Calculated properties

Compound  Symmetry  Method  Density of states N(E) averaged over approximately E$_F$ ± 0.4 eV [states/eV per atom]  CdSe–SnSe mixing energy (Fm-3m endmembers as reference) [meV/atom]
CdSn3Se4  Pm-3m  MS-PBEl  0.156  9.476